Calculated properties

rSCAN run on V2InYO8 in I-4, No. 82, neutral missing vanadium atom (site 2 of 2), periodic cell with 24 atoms finished: net μ_spin per cell = 5 μB, largest on-site spin moment = 0.902 μB
PBE run on RuZrO4 in Cmmm, No. 65, neutral missing Ru atom, periodic cell with 24 atoms (remark: doubtful: the moment doesn't fit the electron count, so bands are partly filled on this k-mesh) finished: net μ_spin per cell = 0.933 μB, largest on-site spin moment = 1.114 μB
r2SCAN run on RbNiCl3 in P63/mmc, neutral Ni interstitial, 30-atom cell finished: net μ_spin per cell = 12 μB, largest on-site spin moment = 1.567 μB
PBEsol run on Ti2ZrHfO8 in Pm, No. 6, N substituting for O (site 7 of 8), substitution level 1/16 finished: net μ_spin per cell = 1 μB, largest on-site spin moment = 0.546 μB
r2SCANh run on SnHfO4 in Cmmm, No. 65, Sb substituting for Sn, doped at 1 in 4, biaxially strained by +3% in the (001) plane (tetragonal {001}) (remark: doubtful) finished: net μ_spin per cell = 0.000 μB, largest on-site spin moment = 0.000 μB
RPBE run on PtSn2S4Se2, Sb substituting for Se in a sheet, substitution level 1/6 (remark: doubtful) finished: net μ_spin per cell = 1 μB
r2SCAN run on In2Ga2AsSb3 in P1, Ti substituting for Ga (next to 4 Sb), 1 in 8 (remark: doubtful: the moment doesn't fit the electron count, so bands are partly filled on this k-mesh) finished: net μ_spin per cell = 0.750 μB, largest on-site spin moment = 0.707 μB
PBEsol run on GaAlN2 in P3m1, neutral H interstitial, 36-atom cell finished: net μ_spin per cell = 0.926 μB, largest on-site spin moment = 0.227 μB
r2SCAN run on Ti3Sr2BaO9 in P4/mmm, No. 123, neutral O self-interstitial, periodic cell with 30 atoms finished: net μ_spin per cell = 2 μB
HSEsol run on beta-InSe in P63/mmc, No. 194, Bi substituting for Se, substitution level 1/16 (remark: doubtful) finished: net μ_spin per cell = 0.011 μB, largest on-site spin moment = 0.002 μB
AM05 run on NiLuP in F-43m, No. 216, neutral missing Lu atom, periodic cell with 24 atoms (remark: doubtful: the moment doesn't fit the electron count, so bands are partly filled on this k-mesh) finished: net μ_spin per cell = 1.489 μB, largest on-site spin moment = 0.293 μB
PBE run on monoclinic ZrO2 in P21/c, No. 14, neutral missing Zr atom, periodic cell with 24 atoms finished: net μ_spin per cell = 2 μB, largest on-site spin moment = 0.433 μB
PBE run on Ti2SrBaO6 in P4mm, No. 99, Fe substituting for Ti (6-fold site), substitution level 1/6 finished: net μ_spin per cell = 4 μB, largest on-site spin moment = 2.886 μB
LDA run on Ga3AlAs4 in P3m1, neutral As vacancy (site 4 of 4), 32-atom cell (remark: doubtful) finished: net μ_spin per cell = 0.117 μB, largest on-site spin moment = 0.026 μB
PBEsol run on ZnSiO3 in Imm2, N substituting for O (site 4 of 4), 5.56% N finished: net μ_spin per cell = 1 μB, largest on-site spin moment = 0.452 μB
LDA run on Pb2SSe in R-3m, No. 166, neutral Pb-on-Se antisite, periodic cell with 28 atoms finished: net μ_spin per cell = 0.003 μB, largest on-site spin moment = 0.001 μB
PBEsol run on BiLiF6 in R-3, No. 148, Hf substituting for Bi, substitution level 1/4 finished: net μ_spin per cell = 1 μB, largest on-site spin moment = 0.144 μB
PBEsol run on ScIn4GaN6 in C2/m, neutral N interstitial, 24-atom cell (remark: doubtful) finished: net μ_spin per cell = 0.498 μB, largest on-site spin moment = 0.110 μB
PBE run on KBr in R-3m, Se substituting for Br, under -2.4% of biaxial strain in the (111) plane, 1 in 16 finished: net μ_spin per cell = 1 μB, largest on-site spin moment = 0.347 μB
B3LYP run on cubic TiSrO3 in Pm-3m, No. 221, La substituting for Sr, dopant: La, 25% (remark: doubtful) finished: net μ_spin per cell = 0.000 μB, largest on-site spin moment = 0.000 μB
r2SCAN run on ZnIn2S4 in I41/amd, Li substituting for Zn, 1 in 4 finished: net μ_spin per cell = 1 μB, largest on-site spin moment = 0.060 μB
PBEsol run on GeSi2N4 in Pm, neutral N vacancy (site 7 of 8), 28-atom cell (remark: doubtful) finished: net μ_spin per cell = 0.130 μB, largest on-site spin moment = 0.026 μB
AM05 run on Al2PAs in P3m1, No. 156, neutral missing Al atom (next to 3 As and 1 P), periodic cell with 36 atoms finished: net μ_spin per cell = 1.072 μB, largest on-site spin moment = 0.184 μB
r2SCAN run on Zr3HfO8 in P-42m, No. 111, Y substituting for Zr (4-fold site), dopant: Y, 16.7% finished: net μ_spin per cell = 1 μB, largest on-site spin moment = 0.069 μB
LDA run on KI in Immm, No. 71, Te substituting for I, 1-in-16 doping, with -2.25% equibiaxial strain parallel to (110) finished: net μ_spin per cell = 1 μB, largest on-site spin moment = 0.399 μB
PBEsol run on HfO2 in P42/nmc, N substituting for O, under -2% of biaxial strain in the (001) plane, 12.5% N (remark: doubtful) finished: net μ_spin per cell = 1 μB, largest on-site spin moment = 0.437 μB
AM05 run on BaSrMn2O6 in P63/mmc, neutral Ba vacancy, 40-atom cell (remark: not the ground state) finished: net μ_spin per cell = 22 μB, largest on-site spin moment = 2.518 μB
PBEsol run on TiZr3O8 in I-42m, No. 121, Nb substituting for Zr (8-fold site), substitution level 1/12 finished: net μ_spin per cell = 0.998 μB
PBE+D3(BJ) run on T2-Al2MgC2 in P-3m1, No. 164, Sn substituting for Al, substitution level 1/12 (remark: doubtful) finished: net μ_spin per cell = 0.122 μB, largest on-site spin moment = 0.019 μB
r2SCAN run on AlN in F-43m, No. 216, Se substituting for N, substitution level 1/27 (remark: doubtful) finished: net μ_spin per cell = 0.407 μB, largest on-site spin moment = 0.002 μB
PBE run on MoWSe2Te2 in P-6m2, No. 187, Sb substituting for Mo, substitution level 1/4 (remark: doubtful) finished: net μ_spin per cell = 0.000 μB, largest on-site spin moment = 0.000 μB
LDA run on TiSiC2 in P3m1, neutral C vacancy (next to 3 Si and 1 Ti), under -1.5% of biaxial strain in the (0001) plane (on the ordered crystal's own axes), 32-atom cell (remark: doubtful: the moment doesn't fit the electron count, so bands are partly filled on this k-mesh) finished: net μ_spin per cell = 0.592 μB, largest on-site spin moment = 0.137 μB